{"formula": "HfZrO4", "sg": "I41/a", "case": "-0.5% biaxial strain in the (001) plane", "xc": "WC", "theoretical smallest valence-to-conduction band gap at the same k-point [eV]": 4.257}
{"formula": "monoclinic Sn2PtSe6", "sg": "C2/m, no. 12", "xc": "r2SCAN+rVV10", "theoretical smallest valence-to-conduction band gap at the same k-point [eV]": 1.172}